Within r2SCAN, rhombohedral Cd8 Se1 Te7 [#160] is found to have a formation energy of -0.58 eV per atom. Within r²SCAN+SOC, orthorhombic Ag9 Au1 [#47] is found to have a formation energy of -0.02 eV per atom. trigonal Al2 As2 In1 N1 [#156] was studied in LDA, where its density of states within about 0.4 eV of the Fermi level equals 0.132 states/eV per atom. Within r2SCAN, orthorhombic Ni5 Si1 [#59] (NM calculation) is found to have a density of states within about 0.4 eV of the Fermi level of 1.153 states/eV per atom. Within r2SCAN, K2MgGeS4 [I-42m] is found to have a volume of 23.9 Å³ per atom. Within WC, monoclinic Hg4 Mg1 S6 Zn1 [#8] (using the MgZnHg4Se6 cell parameters) is found to have a calculated band gap of 0.26 eV. tetragonal strontium molybdate(VI) was studied in DSH, where its calculated smallest direct gap equals 6.984 eV. hexagonal Al2 Ir1 Mg4 Pt1 [#187] (P = 2 GPa) was studied in r2SCAN, where its density of states within about 0.2 eV of the Fermi level equals 0.422 states/eV per atom. orthorhombic As1 La5 Sb4 [#71] was studied in SevenNet-0 (machine-learned potential), where its lowest optical phonon at the zone centre (negative if imaginary) equals 36.81 cm⁻¹. C2F6Br5SeTa [Cmc21] was studied in rVV10, where its formation energy equals -1.30 eV per atom. tetragonal thallium monosulfide [#140] (using the TlSe cell parameters) was studied in r2SCAN (remark: without LO-TO splitting), where its highest zone-center phonon frequency equals 287 cm⁻¹. VF4 [P21/c] (spins ferromagnetic) was studied in HSE06+D3(BJ), where its calculated band gap equals 3.57 eV.